{"formula": "LaAu2Al2", "sg": "No. 129", "xc": "DFT (r2SCAN)", "min. optical phonon freq. [cm^-1]": 55, "highest Γ-point phonon frequency without LO–TO splitting [cm^-1]": 301, "frequency of La vibrating in phase with its periodic images [cm^-1]": 97}
{"formula": "MgCu2Sn", "sg": "Fm-3m", "xc": "DFT (PBE)", "formation energy [eV/atom]": -0.03}
{"formula": "PdSbTe", "sg": "No. 198", "xc": "r2SCAN+rVV10", "magnetic moment [μ_B/atom]": 0.00}
{"formula": "Y3Te4", "sg": "No. 221", "xc": "linear response in PBEsol", "total EPC strength": 0.25}
{"formula": "V4C3H", "sg": "No. 166", "xc": "DFT (r2SCAN)", "mass density [g/cm³]": 5.79, "E_hull (compound itself excluded from the hull) [meV atom⁻¹]": 63, "cohesion energy [eV/atom]": 6.02, "electronic density of states at the Fermi level N(EF) [per eV per atom]": 0.43}
{"formula": "K3H", "sg": "No. 164", "xc": "r2SCAN+rVV10", "cell volume per atom [Å^3/atom]": 45.3}
{"formula": "Sr2Ni5Si3", "sg": "No. 164", "xc": "r2SCAN+rVV10", "plasma frequency spread Δωp (max − min) [eV]": 5.95}
{"formula": "AuSn3Sb6", "sg": "No. 166", "case": "wavelength: 633, thickness: 10", "xc": "DFT (PBEsol)", "plasma energy (minimum over polarisation directions) [eV]": 7.03, "intermediate-to-maximum principal plasma frequency ratio": 0.97, "reflectance at 633 nm [%]": 91, "−Re(ε)/Im(ε) at a wavelength of 633 nm": 3.00, "lightness in CIE L*a*b* colour space": 96, "redness (a*)": 0.00}